Simulation summary

formula  space group  system  functional  remark  work function [eV]  experiment
triclinic O₁₀PdPtTe₄  P1̄, triclinic  nanosheet, 1 layer  LDA  -  4.17  -
tetragonal As₂BaNi₂(100) surface  -  12.2 Å film  PBEsol  -  3.69  -
rhombohedral GaGe₂Te₂Tl  R3m, rhombohedral  nanosheet, 2 layers  PBE+D3(BJ)  doubtful  4.36  -
monoclinic Mo₂NbS₃Se₃  Cm, monoclinic  nanosheet, 1 layer  LDA  doubtful  5.71  -
FeB-type HfSi  Pnma  (001) surface, 10.4 Å film  WC  -  4.21  -
monoclinic Ge₂Si₂TiZr(100) surface  C2, monoclinic  10.9 Å film  LDA  -  4.28  -
CoNiIn2  P4/mmm  (110) surface, 6.5 Å film  LDA  -  4.85  -
Bi₂Ca  -  (001) thin film, about 9 Å thick, with La for the outermost Ca  r2SCAN  -  3.52  -
L10 NiPt(110) surface  -  17.1 Å film  PBEsol  -  5.44  -
tetragonal InPb₄Te₅(100) surface  I4/mmm, tetragonal  9.0 Å film  PBE  -  3.98  -
omega-titanium(0001) surface  -  13.2 Å film  PBEsol  -  3.72  Ti (hcp, P63/mmc): work function 4.45 eV ((0001) face)
orthorhombic AsFeSb(100) surface  Pmn2₁, orthorhombic  4.6 Å film  PBEsol  doubtful  4.34  -
titanium disilicide (TiSi₂)  -  (001) thin film, about 7 Å thick, with Al for the outermost Si  PBEsol  -  4.50  -
niobium disilicide (NbSi₂)  -  (0001) thin film, about 13 Å thick  vdW-DF2  -  4.05  -
CsCl-type AuMg(110) surface  -  13.8 Å film  PBEsol  -  4.12  -
trigonal AlIn₂P₃(101̄0) surface  P3̄m1, trigonal  13.2 Å film  PBE  -  4.50  -
FeCoPtNi  P4mm  (110) surface, 5.5 Å film  r2SCAN  -  4.90  -
monoclinic HfS₂TaTe₂  P2/m, monoclinic  nanosheet, 2 layers  r2SCAN+rVV10  -  4.74  -
monoclinic CrFeSi₂(001) surface  P2₁, monoclinic  9.0 Å film  PBEsol  -  4.75  -
Ti2C  Fd-3m  (001) surface, 6.5 Å film  PBEsol  -  3.87  -
rhombohedral NbSTe  R3m, rhombohedral  nanosheet, 4 layers  PBE+D3(BJ)  doubtful  4.92  -
hexagonal MoN₂V(101̄0) surface  P6₃/mmc, hexagonal  7.3 Å film  LDA  -  5.09  -
MoFeCuMg  P4mm  (110) surface, 7.5 Å film  PBEsol  -  4.03  -
tetragonal CHfNZr(110) surface  P4/mmm, tetragonal  6.9 Å film  PBEsol  -  3.02  -